GGA-PBEsol predicts that VMn2Sn (space group Fm-3m) has an elastic Debye temperature of 461.4 K.
GLLB-SC gives Ga2HgS4 (space group Ama2, no. 40) a hole mass (harmonic mean over directions) of 0.546 m_e.
GGA-PBEsol gives ordered NiGe0.5Si0.5 (space group P2_1/m, no. 11) (-1.2% uniaxial strain along [100]) a lattice constant a of 5.164 Å, a lattice constant b of 3.405 Å, a lattice constant c of 5.659 Å, a density of 7.279 g/cm³, a mean distance to the nearest neighbour of 2.288 Å and a shortest distance from Ge to its first shell of neighbours of 2.325 Å.
GGA-PBEsol predicts that NiF2 (space group P4_2/mnm, no. 136) (on the lattice of VF2) has a computed band gap of 0.47 eV. In experiments on unstrained NiF2 (P42/mnm), the band gap is 9.0 eV.
PET-MAD-S 1.6 (machine-learned potential) predicts that ordered Sn0.5Ge1.5SiN4 (space group C2, no. 5) has an energy of formation of -0.40 eV/atom.
r²SCAN predicts that ordered In0.5Al0.5P0.5As0.5 (space group Pmm2, no. 25) has a lattice constant a of 4.070 Å, a lattice constant b of 4.097 Å, a lattice constant c of 5.793 Å, a density of 4.258 g/cm³ and a mean distance to the nearest neighbour of 2.455 Å.
PBE+D3(BJ) predicts that MgCaNH (space group I4_1md, no. 109) (+0.75% biaxial strain in the (100) plane) has a volume of 13.1 Å³/atom.
GGA-PBE predicts that SbBN2 (space group P-3m1, no. 164) (on the lattice of AlBN2) has a computed smallest direct gap of 0.870 eV.